r2SCAN gives a Se atom occupying an O lattice site (SeO) in α-quartz silica (charge 0) a mean Bader charge on 2 O atoms at 3.3 Å from the defect centre of -1.62 e, a Bader charge of one Si atom 3.6 Å from the defect center of 3.23 e, a Bader charge of one O atom 3.8 Å from the defect center of -1.62 e, a Bader charge of one Si atom 4.5 Å from the defect center of 3.23 e, a Bader charge of one Si atom 4.8 Å from the defect center of 3.23 e and a Bader charge of one O atom 4.9 Å from the defect center of -1.61 e.